Computed values

At the r2SCAN level, B2 Ga1 N2 P1 (P3m1) shows an enthalpy of formation of -0.5 eV atom⁻¹.
At the MACE-MPA-0 (machine-learned potential) level, Ni1 O3 Sb1 (R3) shows an atomic volume of 12 Å³ per atom.
At the PBE+D3(BJ) level, ZnCd3Se4 (I-42m) (-1.6% uniaxial strain along [110]) shows an atomic volume of 23 Å³ per atom.
At the PBEsol level, Ge1 Si1 W1 (Cmcm) (+1% biaxial strain in the (010) plane) (remark: doubtful) shows a D(E) averaged from about 0.2 eV below to about 0.2 eV above EF of 0.146 states/eV per atom.
At the optB88-vdW level, S1 Se2 Sn4 Te1 (Pm) shows an atomic volume of 31 Å³ per atom.
At the PET-MAD-S 1.6 (machine-learned potential) level, N3 Nb2 Zr1 (Immm) (+1% biaxial strain in the (001) plane) shows an atomic volume of 11 Å³ per atom.
According to PBE, Co3 Pd1 (Imm2) (no spin) (remark: doubtful: it includes the strain energy of another functional's geometry) has an E − E(FM start) of 414.3 meV per Co atom.
At the PET-MAD-S 1.6+D3(BJ) (machine-learned potential) level, cubic RuO4 (+2.4% biaxial strain in the (111) plane) shows a strain energy per atom of 0.706 meV atom⁻¹ and a half-trace of the in-plane stress tensor (compression negative) of 0.348 GPa.